1. CoFeNi4Pt2 (Pmmm), +1.6% biaxial strain in the (001) plane, other dimensions held: DFT (LDA) mean nearest-neighbour (NN) spacing 2.548 angstrom, distance from cobalt to the closest atom in its first coordination shell 2.545 angstrom, longest Co bond length in the first coordination shell 2.575 angstrom
2. Ga2ScB3P6 (P3m1), on the lattice of Ga2AlB3P6: rev-vdW-DF2 mean nearest-neighbour (NN) spacing 2.180 angstrom, average distance from the Sc site to its 6 nearest neighbors 2.641 angstrom
3. rock-salt lanthanum mononitride (Fm-3m), +2.4% uniaxial strain along [001], other dimensions held: DFT (PBEsol) mean nearest-neighbour (NN) spacing 2.624 angstrom, distance from nitrogen to the closest atom in its first coordination shell 2.624 angstrom, longest N bond length in the first coordination shell 2.687 angstrom
4. YS (Fm-3m), on the lattice of LaS: DFT (PBEsol) mean nearest-neighbour (NN) spacing 2.902 angstrom, average distance from the Y site to its 6 nearest neighbors 2.902 angstrom
5. B2 AgZn, +2.25% shear strain between [001] and [110]: DFT (r2SCAN) mean nearest-neighbour (NN) spacing 2.692 angstrom, distance from zinc to the closest atom in its first coordination shell 2.692 angstrom, longest Zn bond length in the first coordination shell 2.750 angstrom
6. In4Se3S (P3m1): r2SCAN+D3(BJ) mean nearest-neighbour (NN) spacing 2.614 angstrom, unit-cell edge length a 3.984 angstrom, unit-cell edge length c 33.51 angstrom, average distance from the In site to its 4 nearest neighbors 2.657 angstrom
7. Hf3N5Zr2 (Immm), +2% biaxial strain in the (100) plane, other dimensions held: DFT (r2SCAN) mean nearest-neighbour (NN) spacing 2.277 angstrom, distance from nitrogen to the closest atom in its first coordination shell 2.254 angstrom, longest N bond length in the first coordination shell 2.342 angstrom
8. rutile hafnium dioxide, on the lattice of NbO2: DFT (PBE) mean nearest-neighbour (NN) spacing 2.032 angstrom, average distance from the Hf site to its 6 nearest neighbors 2.052 angstrom
9. BrGa2P (R3m), on the lattice of Ga2PCl: rev-vdW-DF2 mean nearest-neighbour (NN) spacing 2.495 angstrom, average distance from the Br site to its 3 nearest neighbors 2.724 angstrom
10. Cd2GeO6Sn (R3), +1% biaxial strain in the (0001) plane, other dimensions held: DFT (PBE) mean nearest-neighbour (NN) spacing 2.029 angstrom, distance from germanium to the closest atom in its first coordination shell 1.936 angstrom, longest Ge bond length in the first coordination shell 1.987 angstrom
11. B2CoFe (I-4m2), +2% uniaxial strain along [100], other dimensions held: DFT (PBEsol) mean nearest-neighbour (NN) spacing 1.948 angstrom, distance from boron to the closest atom in its first coordination shell 1.795 angstrom, longest B bond length in the first coordination shell 1.813 angstrom
12. TaSnS4, sheet, +1.5% uniaxial strain in its plane, at right angles to a shortest lattice vector, other dimensions held: DFT (PBEsol) mean nearest-neighbour (NN) spacing 2.484 angstrom, thickness t measured between outermost atomic centres 2.851 angstrom, distance from sulfur to the closest atom in its first coordination shell 2.455 angstrom, longest S bond length in the first coordination shell 2.653 angstrom